Task: estimate the PBEsol ΔSCF on r2SCAN+rVV10 geometries result for a C atom (bonded to 3 C, and to Mo of the surface) of intact adsorbed Ru(EtCp)2 on clean (110) surface of molybdenum (coverage 0.89 × 10¹⁴ cm⁻²) (remark: its lab check passed, but had no case like this; partly dissociated, with a bond stretched by over 18%).
Answer: C 1s BE (vs. EF, one-point calibration to experiment) 284.71 eV

Q: What does r2SCAN ΔSCF on r2SCAN+rVV10 geometries give for a surface C atom (bonded to 3 H, and to C of the adsorbate; 1.3 Å below the adsorbate-free surface's top heavy atom) beside reacted C2H2 (turned into C3H5 (with CH3 from the slab, on Si)) on α-cristobalite SiO2(101) with 2.4 OSiMe3 and 2.4 OH per nm² (coverage 0.61 per nm²) (remark: its lab check passed, but had no case like this; one of several forms of this termination; other products may be lower)?
A: The binding energy Eb of the carbon 1s level with respect to the vacuum level of the surface without adsorbates (calibrated to one measured line) is 289.34 eV.

Q: What does r2SCAN ΔSCF on r2SCAN+rVV10 geometries give for a C atom (bonded to O and Co, and to N of the surface; one of 2 alike) of intact adsorbed dicobalt hexacarbonyl tert-butylacetylene on clean β-Si3N4(0001) slab (coverage 0.67 × 10¹⁴ cm⁻²) (remark: its lab check passed, but had no case like this; the surface is metastable, as it has a lower form; partly dissociated, with a bond stretched by over 18%; at best metastable, as a reacted form is lower; a bond of the surface opens; less sure, as electrons probably drifted into a level that the hole pulls down)?
A: The binding energy Eb of the carbon 1s level with respect to the vacuum level of the surface without adsorbates (calibrated to one measured line) is 292.13 eV.

Task: estimate the PBEsol ΔSCF on r2SCAN+rVV10 geometries result for a C atom (in CO; bonded to O, and to Al of the surface) of the adsorbed product of the step CCTBA → CO* + C11H10Co2O5* (CCTBA dissociates at its Co-C bond) on pristine (0001) facet of α-phase Al2O3 (coverage 0.73 × 10¹⁴ cm⁻²) (remark: its lab check passed, but had no case like this; the product may have lower forms; less sure, as electrons probably drifted into a level that the hole pulls down; functionals disagree widely).
Answer: binding energy Eb of the carbon 1s level with respect to the vacuum level of the surface without adsorbates (calibrated to one measured line) 293.22 eV

Q: What does r2SCAN ΔSCF on r2SCAN+rVV10 geometries give for a C atom (bonded to 3 H and C; one of 3 alike) of intact adsorbed dicobalt hexacarbonyl tert-butylacetylene on hydroxyl-covered monoclinic HfO2(-111) with OH densities of 2.3 nm⁻² (terminal) and 2.3 nm⁻² (bridging) (coverage 0.76 × 10¹⁴ cm⁻²) (remark: its lab check passed, but had no case like this; less sure, as electrons probably drifted into a level that the hole pulls down)?
A: The binding energy Eb of the carbon 1s level with respect to the vacuum level of the surface without adsorbates (calibrated to one measured line) is 290.43 eV.

Q: What does PBEsol ΔSCF on r2SCAN+rVV10 geometries give for a C atom (in C2H5S; bonded to 2 H, C and S) of reacted EtSH (split into C2H5S (on Zn) and H (on O)) on bare wurtzite ZnO(10-10) (coverage 0.75 per nm²) (remark: its lab check passed, but had no case like this; other products may be lower)?
A: The binding energy Eb of the carbon 1s level with respect to the vacuum level of the surface without adsorbates (calibrated to one measured line) is 290.30 eV.

Task: estimate the HSE06 ΔSCF on r2SCAN+rVV10 geometries result for a C atom (in a molecule with no bond to the surface; bonded to 3 H and Si; one of 3 alike) of intact adsorbed SiMe3(OMe) on Si(100)-(2×1), with one OH and one H on each dimer, and every OH on the same side of the row (coverage 0.85 per nm²) (remark: its lab check passed, but had no case like this; the surface is metastable, as it has a lower form).
Answer: binding energy Eb of the carbon 1s level with respect to the vacuum level of the surface without adsorbates (calibrated to one measured line) 289.51 eV

Task: estimate the PBEsol ΔSCF on r2SCAN+rVV10 geometries result for a C atom (bonded to 2 H, C and Ga; C-C 1.53 Å, C-Ga 1.99 Å) of intact adsorbed GaEt3 on pristine monoclinic ZrO2(-111) (coverage 0.75 × 10¹⁴ cm⁻²) (remark: its lab check passed, but had no case like this).
Answer: binding energy Eb of the carbon 1s level with respect to the vacuum level of the surface without adsorbates (calibrated to one measured line) 288.34 eV

Q: What does r2SCAN ΔSCF on r2SCAN+rVV10 geometries give for a C atom (in C4H10AlO; bonded to H, O and 2 C) of the adsorbed product of the step N-H* + AlMe2(OiPr) → N-AlMe(OiPr)* + CH4 on TiN(111), with a full layer of NH in the places of the next N (coverage 1.08 per nm²) (remark: its lab check passed, but had no case like this; an idealized termination; the product may have lower forms; the hole is probably overscreened in this small cell)?
A: The C 1s BE (vs. EF, one-point calibration to experiment) is 287.48 eV.

Task: estimate the PBEsol ΔSCF on r2SCAN+rVV10 geometries result for a C atom (in C11H10Co2O5; bonded to 2 C and 2 Co) of the adsorbed product of the step CCTBA → CO* + C11H10Co2O5* (CCTBA dissociates at its Co-C bond) on bare Cu(111) (coverage 1.14 per nm²) (remark: its lab check passed, but had no case like this; the product may have lower forms).
Answer: C 1s BE (vs. EF, one-point calibration to experiment) 284.13 eV

Task: estimate the PBEsol ΔSCF on r2SCAN+rVV10 geometries result for a C atom (in C8H20N2Si; bonded to 3 H and C; C-C 1.52 Å) of reacted SiH2(NHtBu)2 (split into C8H20N2Si (on O and Ru) and 2 × H (on Ru)) on Ru(0001)-(2×2) with 0.25 ML of O in hcp sites (coverage 0.57 × 10¹⁴ cm⁻²) (remark: its lab check passed, but had no case like this; other products may be lower).
Answer: C 1s BE (vs. EF, one-point calibration to experiment) 284.25 eV

Q: What does PBEsol ΔSCF on r2SCAN+rVV10 geometries give for a C atom (bonded to 3 H and N; C-N 1.47 Å; one of 5 alike) of intact adsorbed Al(NMe2)3 on clean (111) surface of iridium (coverage 0.98 × 10¹⁴ cm⁻²) (remark: its lab check passed, but had no case like this)?
A: The C 1s BE (vs. EF, one-point calibration to experiment) is 284.91 eV.

Task: estimate the PBEsol ΔSCF on r2SCAN+rVV10 geometries result for a C atom (in C12H29N3Ta; bonded to 3 H and C; one of 7 alike) of the adsorbed product of the step O-H* + Ta(NtBu)(NEt2)3 → O-Ta(NtBu)(NEt2)2* + HNEt2 on hydroxylated h-La2O3(0001) with 10.0 OH nm⁻² (coverage 0.83 × 10¹⁴ cm⁻²) (remark: its lab check passed, but had no case like this; one of several forms of this termination; the surface is metastable, as it has a lower form; the product may have lower forms; a little less sure, as it converged slowly).
Answer: binding energy Eb of the carbon 1s level with respect to the vacuum level of the surface without adsorbates (calibrated to one measured line) 288.30 eV

Q: What does RPBE ΔSCF on r2SCAN+rVV10 geometries give for a C atom (bonded to 2 H, C and Zn) of intact adsorbed ZnEt2 on bare W(110) (coverage 0.88 per nm²) (remark: its lab check passed, but had no case like this; at best metastable, as a reacted form is lower)?
A: The C 1s BE (vs. EF, one-point calibration to experiment) is 283.11 eV.

Q: What does RPBE ΔSCF on r2SCAN+rVV10 geometries give for a C atom (bonded to H and 2 N; C-N 1.32 to 1.34 Å) of intact adsorbed 1,2,4-triazole on clean (0001) surface of cobalt (coverage 1.19 × 10¹⁴ cm⁻²) (remark: its lab check passed, but had no case like this; a charge-transfer final state, so the main line may lie higher)?
A: The C 1s BE (vs. EF, one-point calibration to experiment) is 286.22 eV.

Task: estimate the r2SCAN ΔSCF on r2SCAN+rVV10 geometries result for a C atom (in C8H20N2Ti; bonded to 3 H and C; one of 4 alike) of the adsorbed product of the step O-H* + O-Ti(NEt2)3* → (O)2Ti(NEt2)2* + HNEt2 (earlier: Ti(NEt2)4 binds at O-H and loses NEt2 as HNEt2) on hydroxylated anatase TiO2(001) surface (4.7 terminal OH/nm²) (coverage 0.78 × 10¹⁴ cm⁻²) (remark: its lab check passed, but had no case like this; the real surface's full reconstruction is left out; the product may have lower forms).
Answer: binding energy Eb of the carbon 1s level with respect to the vacuum level of the surface without adsorbates (calibrated to one measured line) 290.20 eV